First-principles data

r2SCAN gives tetragonal Hf₅Te₄ [I4/m, #87] a density of states N(E) averaged over approximately E_F ± 0.2 eV of 0.522 states/eV per atom. PBE gives hexagonal SnGe [P6₃/mmc, #194] a density of states N(E) averaged over approximately E_F ± 0.2 eV of 0.520 states/eV per atom, an avg. Fermi velocity v_F of 9.757 10⁵ m/s, a G_VRH of 14.54 GPa, a VRH-averaged elastic modulus E of 39.54 GPa, a relative energy vs. the wurtzite polymorph of 153.6 meV per atom and a Hill-averaged Poisson ratio of 0.360. PBE gives a two-dimensional crystal of TaSe₂ (constrained to the TaS₂ lattice) a density of states N(E) averaged over approximately E_F ± 0.2 eV of 0.862 states/eV per atom. PBE gives tetragonal Bi₂FeAlO₆ [P4/mmm, #123] (at 12 GPa) a density of states N(E) averaged over approximately E_F ± 0.2 eV of 0.294 states/eV per atom and a spin polarisation in the vicinity of the Fermi level of -57.94 %. revPBE gives tetragonal La₂CoCuSb₄ [P4̄m2, #115] a density of states N(E) averaged over approximately E_F ± 0.2 eV of 0.701 states/eV per atom, a spin polarisation in the vicinity of the Fermi level of -41.14 % and a largest atomic spin magnetic moment of 1.359 μB. PBEsol gives tetragonal SrFe₂Bi₂ [I4/mmm, #139] a density of states N(E) averaged over approximately E_F ± 0.2 eV of 0.515 states/eV per atom, a spin polarisation in the vicinity of the Fermi level of 3.12 %, a largest atomic spin magnetic moment of 2.499 μB, a ħω_p (directional average) of 3.353 eV, a free-carrier plasma energy in the ab plane of 3.981 eV and a bare c-axis plasma frequency ω_p,c of 1.429 eV. r2SCAN predicts that monoclinic MoCrC₂Te₂ [P2/m, #10] has a density of states N(E) averaged over approximately E_F ± 0.2 eV of 0.397 states/eV per atom. PBE gives Tl3Al [P-6m2] (at 1 GPa) (remark: doubtful) a density of states N(E) averaged over approximately E_F ± 0.2 eV of 0.337 states/eV per atom. AM05 gives orthorhombic LiGe [Immm, #71] a density of states N(E) averaged over approximately E_F ± 0.2 eV of 0.184 states/eV per atom and an avg. Fermi velocity v_F of 6.498 10⁵ m/s. PW91 gives orthorhombic AgCu₃In₂ [Amm2, #38] ((001) in-plane biaxial strain of +2.4%, no out-of-plane cell relaxation) a density of states N(E) averaged over approximately E_F ± 0.2 eV of 0.265 states/eV per atom. r2SCAN gives orthorhombic SnGeSi [Imma, #74] (remark: doubtful) a density of states N(E) averaged over approximately E_F ± 0.2 eV of 0.030 states/eV per atom. TPSS predicts that rhombohedral Mo₂Ti₂CN₃ [R3m, #160] has a density of states N(E) averaged over approximately E_F ± 0.2 eV of 0.500 states/eV per atom. TPSS predicts that rhombohedral TaW₂N₃ [R32, #155] (+3% biaxial strain parallel to (0001)) has a density of states N(E) averaged over approximately E_F ± 0.2 eV of 0.488 states/eV per atom. LDA predicts that orthorhombic In₂AlAsSb₂ [F222, #22] (-3% biaxial strain parallel to (001)) has a density of states N(E) averaged over approximately E_F ± 0.2 eV of 0.407 states/eV per atom. PBEsol gives B1 YSe a density of states N(E) averaged over approximately E_F ± 0.2 eV of 0.506 states/eV per atom and an avg. Fermi velocity v_F of 8.378 10⁵ m/s. PBE+D2 gives hexagonal Ge₃C [P6₃mc, #186] a density of states N(E) averaged over approximately E_F ± 0.2 eV of 0.174 states/eV per atom.